According to HSE06, Au_Si in alpha-quartz silicon(IV) oxide (P3221, trigonal) (q = -2, S = 1/2, approximately C1 symmetry) has a total spin-up minus spin-down population of the Au atoms of 0.61 electrons, a total spin-up minus spin-down population of the O atoms of 0.38 electrons and a total spin-up minus spin-down population of the Si atoms of 0.01 electrons.
According to LAK on r2SCAN geometries, an O atom (bonded to 1 In, 1 Ga and 1 Zn at 1.88 to 2.07 Å) in amorphous oxide with a metal composition of In:Ga:Zn = 2:2:1 (non-defective cell, melt-quench realization 3) (remark: such values missed their lab check; a learned potential made the glass) has a ¹⁷O quadrupole coupling constant (C_Q) of 5.29 MHz.
At the PBEsol on rescaled r2SCAN geometries level, a freestanding 3.03 nm (110) film of cubic Al3Sc (scandium trialuminide) (Pm-3m, cubic) (21 atomic layers thick, Al-terminated top and bottom, current in the [001] direction at 300 K) (remark: not checked against measurements) shows a ballistic conductance normalised to width of 20.0 G₀/nm, a Sharvin conductance per unit cross section G_Sh/A of 0.513 ×10¹⁵ S/m², a ballistic conductance per unit area relative to bulk of 0.877 and a CRTA conductivity divided by the bulk value at identical τ of 0.664.
According to DD-PBE0 on HSE06 geometries, Vac_Si in 4H-carborundum (4H polytype, charge -3, spin 1/2, on the quasi-cubic site of Si, about Cs symmetry, nucleus: C with 3 Si at 1.78 to 1.79 Å, 3.39 Å from the atom with the most spin) (remark: rough, as it's sensitive to the k-mesh) has an isotropic HFCC for ¹³C of 1.79 MHz and a b(¹³C) (where A∥ = a + 2b) of 1.58 MHz.
According to r2SCAN, an O atom (bonded to 2 In and 1 Ga; 3.92 Å from the defect) at interstitial H (charge +1; as a hydroxyl; nearest metals In at 2.6 Å, In at 2.6 Å, In at 3.0 Å, Ga at 3.2 Å and In at 3.8 Å) in amorphous oxide with a metal composition of In:Ga:Zn = 3:1:1 (remark: not checked against measurements; a learned potential made the glass; without the cell's charged background, about 0.2 eV higher per unit of positive charge; with the core hole its sign may differ) has an O 1s XPS binding energy shift (initial-state approximation) referenced to the mean of all O sites in the defect-free film of 0.01 eV and an initial-state ΔBE(O 1s) vs. the same atom without the defect of 0.13 eV.
According to scalar-relativistic r2SCAN, the isolated neutral He–Bi diatomic system (unrestricted formalism, lowest electronic state obtained) has a ⟨S^2⟩ at 1.4 Å separation of 0.75, a ⟨S^2⟩ at 1.5 Å separation of 0.75, a ⟨S^2⟩ at 1.6 Å separation of 0.75, a ⟨S^2⟩ at 1.8 Å separation of 0.75, a ⟨S^2⟩ at 2 Å separation of 3.75 and a ⟨S^2⟩ at 2.2 Å separation of 3.75.
According to r2SCAN, a Ga atom (bonded to 4 O; 3.05 Å from the defect) at an O vacancy holding one H (charge -1; as H on metal; the missing O was bonded to 3 In and 1 Ga; nearest metals Ga at 2.0 Å, Ga at 2.2 Å, In at 2.3 Å, In at 2.3 Å and In at 2.9 Å) in non-crystalline InGaZnO4 (remark: such values missed their lab check; a learned potential made the glass; metals trap two of the electrons, and in HSE06 such forms are almost never as stable as charge +1; includes a lasting rearrangement of the glass; the sign means little, as η is near 1) has a quadrupole interaction constant C_Q of the ⁷¹Ga nucleus of -11.6 MHz and a quadrupolar asymmetry parameter η_Q of 0.94.
At the HSE06-D3(BJ)//r2SCAN+rVV10 level, the ligand transfer F* + AlCl3 → Cl* + AlFCl2, which hands Cl to a top Ga atom (originally bonded to 3 F and 2 O) on fluorinated β-Ga2O3(010), with 11.6 F per nm² (1.37 nm² cell) (remark: not checked against measurements; the surface is metastable, as it has a lower form) shows a binding energy of the reactant on the surface before reaction (negative if bound) of -2.47 eV, a ΔE_rxn (separated reactants → separated products) of -0.69 eV, an energy change from the separated reactants to the products as adsorbed, desorption not included of -2.59 eV and an energy change on desorption of the gaseous product of 1.90 eV.
At the DD-r2SCAN level, As_Hf in monoclinic hafnium(IV) oxide (overall spin moment 0 μB when the defect charge is -3, 1 μB when it is -4) (remark: one charge is never the lowest (negative U); the same atoms are lower as another defect; a lower electronic state was found; it has rearranged away from the named sites; other motions may carry the capture; one vibration describes it poorly; the carrier changes its orbital on the way; the host also self-traps holes; from an extrapolated curve; such barriers missed their lab check, and real ones can be far lower) shows a Marcus barrier for hole capture in charge state -4 of 0.50 eV.
According to r2SCAN, Mg_Al in Y3Al5O12 garnet (Wyckoff 16a site, 6-fold coordinated by O, mean neighbour distance 1.92 Å) has a Bader charge on Mg for defect charge state q = +1 of 1.75 e and a Bader charge on Mg for defect charge state q = -1 of 1.76 e.
According to transition-state theory on rev-vdW-DF2//r2SCAN+rVV10, the reaction [C2H3O2]* + Hf(NMe2)4 → NMe2* + [C2H3O2]Hf(NMe2)3 (Hf(NMe2)4 = tetrakis(dimethylamido)hafnium) at a full inhibitor layer of acetic acid (bound by AcOH + OH* → C2H3O2* + H2O; 3.4 per nm²), less one molecule per cell, on amorphous WO3, OH coverage 4.1 nm⁻² (native WOx model) (lateral cell area 1.46 nm², under 10 Pa of gas) (remark: not checked against measurements; from a constrained structure, not a true saddle; may be too low, as electrons probably enter the slab's coarsely sampled conduction band; one patch of a glass that a learned potential made; with estimated vibrations) has a log10 of the forward rate constant from the adsorbed state (s⁻¹) at 250 °C of -3.6.
According to r2SCAN+rVV10, anatase-type TiO2 with Hf occupying 3 of the Ti sites in 8 formula units (one SQS realization, zero-stress geometry, s.g. P2, axes in the parent anatase setting with a ≤ b) (remark: not checked against measurements; includes local shifts around the defects) has an average polar displacement of Ti along a of 0.005 Å, an average polar displacement of Ti along b of 0.005 Å, an average c-axis polar displacement of titanium atoms of 0.000 Å and an ionic polarization calculated from formal charges of 0.6 μC/cm².